Calculated properties

Within DFT (r2SCAN), orthorhombic K3B2Ta2NbO12 (space group Amm2) is found to have an effective mass of electrons of 0.65 m₀.
tetragonal Cs2Sn2Cl3I3 (space group P-4m2) was studied in DFT (PBEsol), where its formation enthalpy equals -1.41 eV per atom.
Within DFT (PBEsol), InAlSe3 (space group P63/mmc) (on the lattice of YAlSe3) is found to have a computed E_gap of 0.00 eV.
Within PET-OMAD-S (machine-learned potential), hexagonal Li3Sb (space group P63/mmc) is found to have an elastic constant C44 of 14.16 GPa, a ν (Hill average) of 0.182, a polycrystalline longitudinal sound velocity of 4.395 km s⁻¹, a v_t (polycrystal) of 2.740 km s⁻¹ and a Debye temperature Θ_D from the average sound velocity of 335.5 K.